DFT results

Crystal & Symmetry & Case & Functional & Result \\
\hline
tetragonal ordered Hf$_{0.5}$Ti$_{0.5}$CuGe & I4mm & +2.4% (110) biaxial strain & GGA-PBEsol & mean density of states in a window of roughly ±0.2 eV centred on E$_{F}$ 0.334 states/eV per atom; average in-plane stress (tensile positive) 7.728 GPa \\
tetragonal LaYAu$_{2}$Bi$_{4}$ & P4mm & +1% uniaxial deformation along [100] & GGA-PBEsol & mean density of states in a window of roughly ±0.2 eV centred on E$_{F}$ 0.416 states/eV per atom; total energy per atom referenced to zero strain 0.373 meV atom⁻¹; σ (uniaxial, tension positive) 0.496 GPa \\
trigonal Si$_{3}$GeSn$_{2}$ & P3m1 & - & GGA-PBEsol & mean density of states in a window of roughly ±0.2 eV centred on E$_{F}$ 0.247 states/eV per atom \\
trigonal RuPt$_{2}$Ni$_{2}$Si$_{4}$ & P3m1 & - & GGA-PBE & mean density of states in a window of roughly ±0.2 eV centred on E$_{F}$ 0.426 states/eV per atom \\
hexagonal MoNBr & P$\bar{6}$m2 & - & rVV10 & mean density of states in a window of roughly ±0.2 eV centred on E$_{F}$ 0.876 states/eV per atom \\
orthorhombic AgCuO$_{4}$ & Amm2 & - & PBE+rVV10L & mean density of states in a window of roughly ±0.2 eV centred on E$_{F}$ 0.722 states/eV per atom \\
cubic NiAu$_{4}$ & Im$\bar{3}$m & - & AM05 & mean density of states in a window of roughly ±0.2 eV centred on E$_{F}$ 0.694 states/eV per atom \\
AlTaS4 & Cmmm & -1% uniaxial strain along [100] & revPBE & mean density of states in a window of roughly ±0.2 eV centred on E$_{F}$ 0.155 states/eV per atom \\
hexagonal Fe$_{2}$PBi & P$\bar{6}$m2 & - & LAK & mean density of states in a window of roughly ±0.2 eV centred on E$_{F}$ 0.723 states/eV per atom; ⟨v$_{F}$⟩ 4.046 10⁵ m/s; spin polarization P close to the Fermi level -30.03 %; maximum local spin moment 2.592 μB \\
ScAl2 & Fd-3m & on the lattice of DyAl2 & WC & mean density of states in a window of roughly ±0.2 eV centred on E$_{F}$ 0.638 states/eV per atom \\
SnCd3Se2Te2 & P4mm & - & GGA-PBE & mean density of states in a window of roughly ±0.2 eV centred on E$_{F}$ 0.255 states/eV per atom \\
trigonal TiPt$_{2}$Se$_{6}$ & P$\bar{3}$m1 & - & PBE+D3(BJ) & mean density of states in a window of roughly ±0.2 eV centred on E$_{F}$ 0.278 states/eV per atom \\